First-principles data

formula; case; theory; shortest bond from adsorbate O to surface Ag [Å]
atomic O/Ag(111), clean surface; coverage of 0.87 nm⁻²; rev-vdW-DF2; 2.13